Computed values

Compound & Symmetry & Case & Theory & Remark & Result \\
\hline
ZrF4 (amorphous) & - & reaction Zr* + 4 F* + TMEDA(g) → Zr vacancy + ZrF4(TMEDA)(g) (TMEDA = tetramethylethylenediamine) at a top Zr atom (originally bonded to 6 F), 1.39 nm² supercell & ωB97M-V//r²SCAN+rVV10 & not checked against measurements; one site of one small amorphous model & overall reaction energy per atom removed 0.90 eV \\
surface reaction CHOH* → COH* + H* over η2-CuAl(001) (Al/Cu termination, b < c < a setting) & - & - & rev-vdW-DF2 & not checked against measurements & energy change of the surface reaction, each species adsorbed on its own 0.96 eV \\
amorphous ternary oxide containing indium and gallium in a mole ratio of 1 to 5 & - & O atom (bonded to 3 Ga; 2.85 Å from the defect) at interstitial H (charge -1; as a hydroxyl; nearest metals Ga at 2.2 Å, Ga at 2.4 Å, In at 2.7 Å, In at 3.0 Å and Ga at 3.2 Å) & HSE06 on r²SCAN geometries & such values missed their lab check; a learned potential made the glass; metals trap two of the electrons, and in HSE06 such forms are almost never as stable as charge +1; includes a lasting rearrangement of the glass & electric quadrupole coupling constant C_Q of the O-17 nucleus 4.93 MHz \\
an N vacancy with added 2 F near the interface of Si3N4 on the polar faces of GaN & - & 1.4 Å into the amorphous Si3N4 from interface 2, the N face, (000-1), of GaN against Si3N4 & DFT (r2SCAN) & one site in one model; one charge is only metastable; the same calculation in HSE06 missed its lab check & thermodynamic charge-state transition energy (+1/0) from the valence band top of GaN 2.48 eV \\
Ru(0001) with one hcp-bound O atom per four top-layer Ru atoms (2×2 periodicity) & - & surface Ru atom (bonded to 9 Ru, and to Mo of the adsorbate; 1.1 Å below the adsorbate-free surface's top heavy atom) beside intact adsorbed Mo(C6H6)2, at a coverage of 0.99/nm² & r²SCAN ΔSCF on r²SCAN+rVV10 geometries & its lab check passed, but had no case like this; partly dissociated, with a bond stretched by over 18%; at best metastable, as a reacted form is lower; a bond of the surface opens & BE(Ru 3d5/2) relative to the Fermi edge with single-line experimental calibration 280.01 eV; Ru 3d5/2 chemical shift referenced to the substrate's own Ru 3d5/2 line 0.01 eV; initial-state contribution to the Ru 3d5/2 core-level shift relative to the substrate peak -0.12 eV; final-state contribution to the Ru 3d5/2 core-level shift relative to the substrate peak 0.13 eV \\
CH2C(CH)CH2(a) → CH2CCH(a) + CH2(a), HfN(100), Hf/N termination & - & - & r²SCAN+rVV10//rev-vdW-DF2 & not checked against measurements & energy change of the surface reaction, each species adsorbed on its own 0.79 eV \\
bare Mo(110) slab & - & C atom (bonded to 3 H and N; one of 6 alike) of intact adsorbed Al(NMe2)3, at a coverage of 0.89/nm² & r²SCAN on r²SCAN+rVV10 geometries & - & ground-state partial charge on C from Bader analysis 0.30 e; atoms-in-molecules (AIM) charge on C with the core vacancy present and its charge counted -0.78 e; Bader electrons gained by the adsorbate upon core-hole creation (overestimates the charge transfer) 0.58; full span of initial-state C 1s XPS shifts within the set of like atoms (highest − lowest) 0.16 eV \\
bare β-Si3N4(0001) & - & etch step F2(g) → 2 F (each on 1 Si) (F2 breaking its F-F bond), 1.50 nm² cell & HSE06-D3(BJ)//r²SCAN+rVV10 & the surface is metastable, as it has a lower form & theoretical thin-slab energy gap before the reaction step, taking surface states into account 3.77 eV; highest occupied level of the slab relative to the vacuum level before reaction -6.76 eV; slab LUMO energy vs. vacuum before the reaction step -2.99 eV; theoretical band gap of the thin slab with adsorbed products, including surface states 1.21 eV \\
amorphous 2:1:3 indium-gallium-zinc oxide & - & hydroxyl's O at an O vacancy holding two H (charge +2) & r²SCAN ΔSCF & a learned potential made the glass; without the cell's charged background, about 0.2 eV higher per unit of positive charge; some sites include a lasting rearrangement of the glass & avg. ΔBE(O 1s) (7 sites, vs. mean O BE of the defect-free film) 1.53 eV; ΔBE(O 1s) relative to the O mean in the defect-free film (min of 7 sites) 1.10 eV; highest O 1s core-level shift among 7 sites, relative to the mean O 1s binding energy of the defect-free film 1.99 eV \\
beta-Ga2O3 & C2/m, No. 12 & Li_i-Fe_Ga complex, charge +1, spin 5/2, on the Ga site with 6 O at a mean 2.00 Å, about C1 symmetry, nucleus: O with 2 Ga at 1.83 to 1.96 Å and 1 Fe at 1.94 Å, 1.94 Å from the atom with the most spin & r²SCAN on HSE06 geometries & in a test radical the isotropic part was over 25% off the all-electron value & ¹⁷O isotropic hyperfine coupling constant -16.1 MHz; A_dip(¹⁷O) (A∥ = A_iso + 2A_dip) -2.56 MHz \\
a shorted capacitor of wurtzite Al0.67Sc0.33N (0001) between Ta-ended TaN(111) electrodes & - & 8 cation planes thick, ordered alloy with zigzag chains of the rarer cation, rock-salt TaN strained to fit the film, abrupt single-domain model, polarized from bottom to top, with one N vacancy in the outermost layer at the bottom interface, one per 55 Å², neutral cell & PBEsol on r²SCAN+rVV10 geometries & not checked against measurements; the electrode is strained by up to 5.4%; an electrode reconstructed & uncorrected E_vac relative to N2 at 0 K 2.84 eV \\
O-doped AlAs (F-43m, 6.8×10²⁰ cm⁻³, 3.12% of As sites substituted) & - & non-SOC calculation, ordered array of charge-neutral dopants, undoped r2SCAN cell parameters, dopant point group 3m & TASK on r²SCAN geometries & not checked against measurements; one dopant per cell can't show mixed charge states & ratio of free-carrier concentration in the host bands to dopant concentration 0.00 \\